DFT results

mBJ predicts that aluminum tantalate (P-4m2, tetragonal) has a theoretical band gap of 4.38 eV.
PBEsol gives silver niobate (Pm-3m, cubic) a formation energy of -1.86 eV atom⁻¹.
PBE predicts that GaSn4 (Ccce, orthorhombic) (remark: doubtful) has an average DOS within approximately ±0.2 eV of the Fermi level of 0.551 states/eV per atom.
r2SCAN predicts that a two-dimensional (2D) nanosheet of MoS2Se2Sn has a workfunction of 5.69 eV.
PBE predicts that CaO6PbTi2 (Pmm2, orthorhombic) has a ΘD (elastic) of 378.9 K.
PBE+D3(BJ) gives Mo2O11Ta2 (R-3m, rhombohedral) (ε_[11-20] = +2.25%, uniaxial) a ΔE vs. the undeformed cell of 2.798 meV/atom and a uniaxial tensile stress (negative in compression) of 2.616 GPa.
LDA predicts that YScN2 (P4/mmm) (remark: doubtful) has an elastic tensor component C44 of 147.7 GPa, a Voigt-Reuss-Hill Poisson ratio ν_VRH of 0.199, a polycrystalline longitudinal sound velocity of 8.611 km/s, a shear sound speed (polycrystalline) of 5.278 km/s and a ΘD (elastic) of 747.1 K.
HSE06 predicts that cubic tantalum nitride has a theoretical band gap of 0.00 eV. Experimentally, TaN (Fm-3m) has a band gap of 0 eV (NaCl type, a metal, no gap).
PBE predicts that BST50 (Fm-3m, cubic) has a formation energy of -3.11 eV atom⁻¹.
PBEsol predicts that Al6Co2RhRu3 (Cm, monoclinic) (-1.2% (001) biaxial strain) has a ΔE vs. the undeformed cell of 5.287 meV/atom and a half-trace of the in-plane stress tensor (compression negative) of -5.474 GPa.
PET-OMat-S (machine-learned potential) gives AsIn5Sb4 (R3m, rhombohedral) a formation energy of -0.13 eV atom⁻¹.
HSE06 gives Sb2Te3 (R-3m) (+1.5% biaxial strain in the (0001) plane) a theoretical band gap of 0.00 eV. Measurements on unstrained Sb2Te3 (R-3m) find a band gap of 0.3 eV (300 K).